## rhombohedral CuKF6 (space group R-3)
r2SCAN results
remark: doubtful: two programs disagree under PBEsol
volume: 13.4 Å³ per atom

## orthorhombic CuAsN2 (space group Fdd2), I-4-ordered
AK13 results
reflectance at 589 nm: 31.73 %
refractive index at 589 nm: 3.235
extinction coefficient at 589 nm: 1.009
refractive index at 193 nm: 2.139
extinction coefficient at 193 nm: 1.124

## HfTiCl6 (space group Fm-3m)
sX-LDA results
largest spin moment on one atom: 1.640 μB

## tetragonal NiCo3Zr4Si4 (space group I-42m), +0.5% equibiaxial strain in (001)
PBEsol results
volume: 16.0 Å³ per atom